At the HSE06 level, the (010) facet of monoclinic K2HgCl4 in C2/m (10.4 Å thin film) shows an EA of 3.82 eV.
According to r²SCAN, a 2D form of zinc indium sulfide (remark: doubtful) has an EA of 4.14 eV.
According to PBEsol, the (100) facet of orthorhombic SrGeOSe2 in P2_12_12_1 (7.0 Å thin film) has an EA of 3.25 eV.
At the r²SCAN level, the (010) facet of orthorhombic CdSnHg2Se4 in Pmn2_1 (15.0 Å thin film) shows an EA of 3.72 eV.
According to MS-B86bl, the (11-20) facet of trigonal GaSiO3 in P-31m (9.4 Å thin film) has an EA of 3.61 eV.
According to PBEsol, the (100) facet of tetragonal La2Fe2O3S2 in I4/mmm (3.9 Å thin film) has an EA of 4.52 eV.
At the HISS+SOC level, the (100) facet of orthorhombic ZrTaN3 in Pnma (11.4 Å thin film) shows an EA of 4.97 eV.
At the HSEsol level, the (010) surface of InAl2P2As in Cm (4.0 Å film) shows an EA of 3.49 eV.
At the HSEsol level, a (11-20) surface slab of Sr2AsI (~9 Å thick, indexed on the ordered crystal's axes) shows an EA of 2.14 eV.
According to PBEsol, the (010) facet of monoclinic Ag2HgGeSSe3 in Cm (16.6 Å thin film) has an EA of 5.19 eV.
At the BEEF-vdW level, the (010) facet of monoclinic Ga3AlAs2Sb2 in Cm (10.5 Å thin film) shows an EA of 4.41 eV.
According to HISS, the (10-11) facet of trigonal RaAs2O6 in P-31m (10.4 Å thin film) has an EA of 2.67 eV.
At the HSEsol level, the (11-20) facet of rhombohedral YAlCO in R-3m (8.6 Å thin film) shows an EA of 2.16 eV.
At the r²SCAN level, the (010) surface of Cs2SrZn2Se4 in C2/m (6.3 Å film) shows an EA of 2.43 eV.
According to GAM, the (100) surface of CaB2C2 in I4/mcm (8.0 Å film) has an EA of 3.20 eV.
According to HSE06, the (100) facet of tetragonal Hg2Zn3S4Se in I-4m2 (7.9 Å thin film) has an EA of 4.06 eV.